Computed values

## bixbyite In2O3 (Ia-3), Mg on In's site next to Si on In's site, charge 0, C1 symmetry, atom: the defect's Si, with 4 O as neighbours
r2SCAN results
remark: the structure may be metastable in r2SCAN; further local modes may be missing
largest principal self-force constant with all other atoms frozen: 37.9 eV/Å²
self-force constant along the middle principal axis with the rest of the lattice frozen: 30.4 eV/Å²
smallest eigenvalue of the on-site force-constant matrix with all other atoms held fixed: 28.1 eV/Å²

## 4H-silicon carbide, fluorine–vacancy defect pair (F(i)–V(Si)), 4H polytype, charge -1, Cs symmetry, atom: the defect's F, with 1 C as neighbours
r2SCAN results
remark: the ground state's spin is unsure
largest principal self-force constant with all other atoms frozen: 26.7 eV/Å²
self-force constant along the middle principal axis with the rest of the lattice frozen: 3.60 eV/Å²
smallest eigenvalue of the on-site force-constant matrix with all other atoms held fixed: 3.13 eV/Å²

## monoclinic gallium(III) oxide, sulfur–magnesium defect pair (S(O)–Mg(Ga)), charge +3, at a 6-fold site of Ga and a 3-fold site of O, C1 symmetry, atom: the defect's S, with 2 O, 1 Ga and 1 Mg as neighbours
r2SCAN results
largest principal self-force constant with all other atoms frozen: 35.6 eV/Å²
self-force constant along the middle principal axis with the rest of the lattice frozen: 31.7 eV/Å²
smallest eigenvalue of the on-site force-constant matrix with all other atoms held fixed: 18.6 eV/Å²

## alpha-quartz germania, hydrogen–yttrium defect pair (H(i)–Y(Ge)), charge 0, C1 symmetry, atom: the defect's H, with 1 O as neighbours
r2SCAN results
largest principal self-force constant with all other atoms frozen: 41.2 eV/Å²
self-force constant along the middle principal axis with the rest of the lattice frozen: 4.46 eV/Å²
smallest eigenvalue of the on-site force-constant matrix with all other atoms held fixed: 1.24 eV/Å²
ΔZPE (H − D, harmonic approximation): 88 meV

## wurtzite gallium(III) nitride (P63mc), fluorine–zinc defect pair (F(i)–Zn(Ga)), charge -1, Cs symmetry, atom: the defect's F, with 1 Zn, 4 Ga and 6 N as neighbours
r2SCAN results
largest principal self-force constant with all other atoms frozen: 14.3 eV/Å²
self-force constant along the middle principal axis with the rest of the lattice frozen: 8.35 eV/Å²
smallest eigenvalue of the on-site force-constant matrix with all other atoms held fixed: 7.28 eV/Å²

## 2H-MoS2 (P63/mmc), C on S's site next to F on S's site, 2H polytype, at the measured lattice, charge -1, Cs symmetry, atom: the defect's C, with 3 Mo as neighbours
r2SCAN results
largest principal self-force constant with all other atoms frozen: 21.6 eV/Å²
self-force constant along the middle principal axis with the rest of the lattice frozen: 17.4 eV/Å²
smallest eigenvalue of the on-site force-constant matrix with all other atoms held fixed: 15.2 eV/Å²

## HfO2 (Pca21), C on O's site next to C on O's site, charge -2, at a 3-fold site of O and a 4-fold site of O, C1 symmetry, atom: the other of the defect's two C, with 1 C, 4 Hf and 1 O as neighbours
r2SCAN results
largest principal self-force constant with all other atoms frozen: 27.2 eV/Å²
self-force constant along the middle principal axis with the rest of the lattice frozen: 26.6 eV/Å²
smallest eigenvalue of the on-site force-constant matrix with all other atoms held fixed: 14.4 eV/Å²

## A-lanthana, silicon–nitrogen defect pair (Si(La)–N(O)), charge -2, at a 6-fold site of O, C1 but nearly Cs symmetry, atom: the defect's Si, with 2 O, 1 N and 4 La as neighbours
r2SCAN results
largest principal self-force constant with all other atoms frozen: 20.3 eV/Å²
self-force constant along the middle principal axis with the rest of the lattice frozen: 19.2 eV/Å²
smallest eigenvalue of the on-site force-constant matrix with all other atoms held fixed: 17.1 eV/Å²

## wurtzite aluminum nitride (P63mc), silicon–gallium defect pair (Si(Al)–Ga(Al)), charge +1, C1 symmetry, atom: the defect's Si, with 4 N as neighbours
r2SCAN results
largest principal self-force constant with all other atoms frozen: 32.1 eV/Å²
self-force constant along the middle principal axis with the rest of the lattice frozen: 31.7 eV/Å²
smallest eigenvalue of the on-site force-constant matrix with all other atoms held fixed: 29.8 eV/Å²